{"formula": "bare Si(001)-2×1", "case": "gain peak (mostly the antisymmetric Si-H stretch of SiH3 bonded to Si) in the infrared difference spectrum (after less before, reacting groups only, field normal to the surface, 20 cm-1 line width) of the step Si2H6(g) → Si2H5* + H* (at the two atoms of one dimer (bare Si and bare C)), cell covering 2.4 square nanometres", "xc": "r2SCAN+rVV10", "remark": "the product may have lower forms", "harmonic wavenumber [1/cm]": 2214}
{"formula": "β-Si3N4(0001) surface terminated with 6.0 NH2 and 6.0 NH per nm²", "case": "band of the N-H stretch of weakly hydrogen-bonded NH bonded to two Si (one mode per cell) at the reacting site before the step N-H* + SiMe2(NMe2)2 → N-SiMe2(NMe2)* + HNMe2, cell covering 1.5 square nanometres", "xc": "r2SCAN+rVV10", "remark": "such values missed their lab check in r2SCAN+rVV10", "harmonic wavenumber [1/cm]": 3395, "harmonic vibrational frequency upon H-to-D isotopic substitution [1/cm]": 2480}
{"formula": "alpha-quartz silicon(IV) oxide", "case": "As_{Si}–O_{i}, charge +1, C1 symmetry, local vibrational mode: the only one, in a phonon gap", "xc": "r²SCAN", "remark": "its lab check passed, but had no case like this", "harmonic wavenumber [1/cm]": 968, "ω_harm (¹⁶O→¹⁸O at defect O) [1/cm]": 952, "harmonic LVM frequency (¹⁸O instead of ¹⁶O on one atom 1.47 Å away from the defect oxygen) [1/cm]": 939}
{"formula": "α-aluminum(III) oxide", "sg": "No. 167", "case": "V_{O}–H_{i}, charge +1, C2 symmetry, local vibrational mode: the 3rd highest of 3", "xc": "HSE06 at r2SCAN's lattice", "remark": "the H fills the vacancy", "harmonic wavenumber [1/cm]": 964}
{"formula": "clean monoclinic HfO2(-111) surface", "case": "band of the skeletal bend at Hf bonded to three Cl and two O (mixed with the antisymmetric Hf-O stretch of O bonded to three Hf; skeletal bend at Hf bonded to Cl and six O; the higher in wavenumber of 2 such; one mode per cell) at the reacting site after the step HfCl4 → HfCl3* + Cl*, cell covering 1.3 square nanometres", "xc": "r2SCAN+rVV10", "remark": "such values missed their lab check in r2SCAN+rVV10; the product may have lower forms; less sure, as it couples to atoms that were held", "harmonic wavenumber [1/cm]": 548}
{"formula": "4H-SiC", "sg": "P63mc", "case": "F on C's site next to interstitial O, 4H polytype, charge +1, Cs symmetry, local vibrational mode: the only one, an asymmetric Si-O-Si stretch", "xc": "RPBE at r2SCAN's lattice", "harmonic wavenumber [1/cm]": 1019}
{"formula": "H-terminated Si0.5Ge0.5(100)-(2×1) (one H per dimer atom)", "case": "band of the rock of CH3 bonded to Si (mixed with the antisymmetric Si-C stretch of CH3 bonded to Si; the 3rd highest in wavenumber of 3 such; 3 modes per cell) at the reacting site after the step Si-H* + SiMe3(NMe2) → Si-SiMe3* + HNMe2, cell covering 1.2 square nanometres", "xc": "rev-vdW-DF2", "remark": "one random arrangement of the alloy; the product may have lower forms", "harmonic vibrational frequency (intensity-weighted average) [1/cm]": 676}
{"formula": "indium gallium zinc oxide (InGaZnO4)", "sg": "No. 10", "case": "N_{O}–N_{O}, Ga and Zn ordered in rows, charge +1, Ci but nearly C2h symmetry, local vibrational mode: the 2nd highest of 3 found about its light atoms", "xc": "HSE06 at r2SCAN's lattice", "remark": "its lab check passed, but had no case like this; the defect has a further local mode, which wasn't calculated", "harmonic wavenumber [1/cm]": 780}
{"formula": "bare ruthenium (0001) substrate", "case": "band of the rock of CH3 bonded to N (mixed with the skeletal bend at N bonded to two C and two Ru; Hf-N stretch of N bonded to two C and Hf; the 4th highest in wavenumber of 4 such; 2 modes per cell) at the reacting site after the step Hf(NMe2)4 → Hf(NMe2)3* + NMe2*, cell covering 1.0 square nanometres", "xc": "r2SCAN+rVV10", "remark": "such values missed their lab check in r2SCAN+rVV10; the product may have lower forms", "harmonic vibrational frequency (intensity-weighted average) [1/cm]": 520, "harmonic vibrational frequency upon H-to-D isotopic substitution [1/cm]": 449}